First-principles data

GeAs₄O₁₂ (space group Pbcn)
functional: PBE0
PBE0 band gap: 5.17 eV